DFT results

Task: estimate the ωB97M-V/SMD//B3LYP-D4 result for the third transition state in the aqueous cleavage of the Hf-O bond of HfF3-OSi(OH)3 (a cluster model of a silicate of Hf) by F⁻ (3 further explicit waters, etchant at 1 mol/L, a path on which the metal first binds the new group; at this point: Hf-O breaks).
Answer: Hf-O Wiberg bond order (bond to the leaving group) 0.12, IAO partial charge of the central Hf 1.84 e and leaving O atom charge (IAO) -0.89 e

Q: What does optB88-vdW on rev-vdW-DF2 geometries give for an ordered monolayer of the phosphonic acid C12H27O3P (R-PO(OH)2 → RPO3H* + ½ H2, R = dodecyl) on bare θ-TaN(0001), ending in Ta (surface density 4.48 molecules per nm², 1 in each cell) (remark: not checked against measurements; noisy by about 0.05 eV)?
A: The WF of the uncoated surface is 5.26 eV.